{"formula": "elemental manganese (Mn)", "sg": "Fm-3m, No. 225", "case": "(111) slab, 6.1 Å thick", "xc": "MACE-MPA-0 (machine-learned potential)", "surface energy [J/m²]": 2.25}
{"formula": "Al1 In1 N2", "sg": "P4/mmm, No. 123", "xc": "PBE+D3", "volume [Å³ per atom]": 11.0}
{"formula": "α-cristobalite silicon(IV) oxide", "sg": "P4_12_12, No. 92", "case": "neutral vacant oxygen site, calculated in a cell of 24 atoms", "xc": "HSE06@PBE", "computed widest gap near the Fermi level [eV]": 7.190, "computed gap between filled and empty levels [eV]": 7.190, "experimental value": "undoped SiO2 (amorphous, fused silica): band gap = 9.0 eV (298 K)"}
{"formula": "C1 Te2 Ti2", "sg": "I4/mmm, No. 139", "case": "isolated sheet, 1-layer slab", "xc": "rVV10", "cleavage energy [J/m²]": 0.46}
{"formula": "In5 P4 Sb1(100) surface", "sg": "I-4m2, No. 119", "case": "4.3 Å thick", "xc": "GGA-PBEsol", "surface energy [J/m²]": 0.51}
{"formula": "1H-CaAlSi", "sg": "P-6m2", "case": "(11-20) surface, 8.4 Å film", "xc": "GGA-PBEsol", "remark": "doubtful: it includes the strain energy of another functional's geometry", "surface energy [J/m²]": 1.14}
{"formula": "Pd2Ni3", "sg": "C2/m", "case": "(001) surface, 10.9 Å film", "xc": "GGA-PBE", "work function [eV]": 4.84}
{"formula": "Ga8Se7S", "case": "sheet", "xc": "PBE+D3", "electron affinity [eV]": 3.55}